Calculated properties

| compound | space group | case | method | result |
|---|---|---|---|---|
| BaPbHgO2Br2 | Cm | - | PBEsol | lowest ω_opt(Γ) (< 0 if imaginary) 49.04 cm-1; one-third of the trace of the high-frequency dielectric tensor 4.940; n_avg (long-wavelength limit, mean over directions) 2.223 |
| hexagonal K3Bi | P63/mmc | at 2 GPa | PBEsol | lowest ω_opt(Γ) (< 0 if imaginary) 26.64 cm-1 |
| Co4PtCu4 | I4/mmm | - | MACE-MPA-0 (machine-learned potential) | lowest ω_opt(Γ) (< 0 if imaginary) 102.8 cm-1 |
| SnC8Si3 | P3m1, no. 156 | - | PET-MAD-S 1.6 (machine-learned potential) | lowest ω_opt(Γ) (< 0 if imaginary) 58.18 cm-1 |
| Mo5Cu | C2/m | - | PBEsol | lowest ω_opt(Γ) (< 0 if imaginary) -69.47 cm-1 |
| NpAg4O5 | I4/m, no. 87 | - | PBEsol | lowest ω_opt(Γ) (< 0 if imaginary) 44.32 cm-1 |
| NbTaAg6S8 | P-4m2, no. 115 | - | MACE-MPA-0 (machine-learned potential) | lowest ω_opt(Γ) (< 0 if imaginary) 20.48 cm-1 |
| C6Cl2N2S4 | P21/c, no. 14 | at p = 2 GPa | rVV10 | lowest ω_opt(Γ) (< 0 if imaginary) 34.27 cm-1 |
| AlInPAs | Pmn21, no. 31 | - | PBEsol | lowest ω_opt(Γ) (< 0 if imaginary) 61.45 cm-1 |
| MgLi2GeTe4 | I-4, no. 82 | - | PBEsol | lowest ω_opt(Γ) (< 0 if imaginary) 34.86 cm-1 |
| Mo5Al2 | R-3m | - | SevenNet-0 (machine-learned potential) | lowest ω_opt(Γ) (< 0 if imaginary) -37.45 cm-1 |
| Sn2Mg3S3Te2 | R3m, no. 160 | - | PET-OMAD-S (machine-learned potential) | lowest ω_opt(Γ) (< 0 if imaginary) 40.03 cm-1 |
| Pt4ZrSe8Te2 | P3m1, no. 156 | - | r2SCAN+D3(BJ) | lowest ω_opt(Γ) (< 0 if imaginary) 16.81 cm-1 |
| Sn2InZn2 | I4/mmm, no. 139 | - | HSE06 | lowest ω_opt(Γ) (< 0 if imaginary) 46.31 cm-1 |
| Pt2TaMg | Fm-3m, no. 225 | - | MACE-MPA-0 (machine-learned potential) | lowest ω_opt(Γ) (< 0 if imaginary) 25.00 cm-1 |
| AuAg2In4 | C2/m | - | PBEsol | lowest ω_opt(Γ) (< 0 if imaginary) 47.47 cm-1 |
| Al2PtRu | P4/mmm, no. 123 | - | vdW-DF | lowest ω_opt(Γ) (< 0 if imaginary) 109.9 cm-1 |
| PtRu7 | Fmm2, no. 42 | - | PET-MAD-S 1.6 (machine-learned potential) | lowest ω_opt(Γ) (< 0 if imaginary) 94.76 cm-1 |
| In4NaI5 | R-3m, no. 166 | - | PBEsol0 | lowest ω_opt(Γ) (< 0 if imaginary) 24.88 cm-1 |
| W2V2C3 | C2/m, no. 12 | - | PET-OMat-S (machine-learned potential) | lowest ω_opt(Γ) (< 0 if imaginary) 111.5 cm-1 |
| V7Ge | I4/mmm, no. 139 | - | PET-OMat-S (machine-learned potential) | lowest ω_opt(Γ) (< 0 if imaginary) 114.2 cm-1 |
| Al4NiPtAgIr | Pmmm, no. 47 | - | PBEsol | lowest ω_opt(Γ) (< 0 if imaginary) -49.91 cm-1 |
| Pd7Co2 | P-31m, no. 162 | - | EAM (force field) | lowest ω_opt(Γ) (< 0 if imaginary) 78.40 cm-1 |
| B3P2As | Pmm2, no. 25 | - | GFN1-xTB (tight binding) | lowest ω_opt(Γ) (< 0 if imaginary) 135.0 cm-1 |